YSrSi₄N₇ [P6₃mc, no. 186] was studied in DFT-r2SCAN, where its ε_elec from r2SCAN equals 4.71.
the zirconium tungsten nitride Zr₃WN₆ [Iba2, no. 45] was studied in DFT-r2SCAN, where its ε_elec from r2SCAN equals 9.99.